DFT results

rutile SnO2 (P42/mnm), In on Sn's site, net spin 2 μB at charge +1 and 1 μB at charge 0
functional: HSE06
remark: from an extrapolated curve; such barriers missed their lab check, and real ones can be far lower
height of the crossing point above the initial-state minimum in the configuration coordinate diagram, electron capture at q = +1: 0.32 eV
Marcus-theory energy barrier to electron capture, initial charge +1: 0.40 eV
classical hole trapping barrier from configuration-coordinate potential energy curves, defect charge 0 before capture: 0.17 eV
hole capture barrier from Marcus theory (initial charge state 0): 0.18 eV